DFT results

| Formula | Symmetry | Method | Surface energy [J m-2] |
|---|---|---|---|
| Co2 Ge1 La1 N1 (112) surface | Cmcm, #63 | DFT-r2SCAN | 1.1 |
| C18H5BO2NSClF10 (011) surface | P-1, #2 | r²SCAN+rVV10 | 0.1 |